Calculated properties

HSE06 run on hexagonal GaScMg in P63/mmc finished: mean density of states in a window of roughly ±0.4 eV centred on EF = 0.228 states/eV per atom
r²SCAN run on ScTiIrNi in F-43m, Co substituting for Ni, 1 in 8 (remark: doubtful) finished: mean density of states in a window of roughly ±0.4 eV centred on EF = 0.748 states/eV per atom, total spin moment per cell = 0.052 μB, largest atomic spin magnetic moment = 1.601 μB, DOS spin polarization near EF = -1.30 %